Sr2AgO2Br (R-3m); SCAN; enthalpy of formation: -2.26 eV per atom
BiScBa2O6 (R-3), fixed Pb2ScBiO6 cell; WC; theoretical energy band gap: 2.34 eV
BiAs7O12 (P1); DFT (LDA); effective mass of electrons: 1.07 mₑ
Ba2I3Br (P-3m1); hybrid DFT (HSE06) (remark: doubtful: two programs disagree under PBEsol); theoretical energy band gap: 3.62 eV
HfTi5 (Amm2); DFT (r2SCAN); theoretical energy band gap: 0.00 eV
ZnBaGe2O6 (R-3); DFT-PBEsol; volume per atom: 14.1 A^3/atom
Ga5N4P (I-4m2); WC; theoretical energy band gap: 0.00 eV
alpha-N (Pa-3), started as P213; r2SCAN+D3(BJ) (remark: doubtful: two programs disagree under rev-vdW-DF2); volume per atom: 19.7 A^3/atom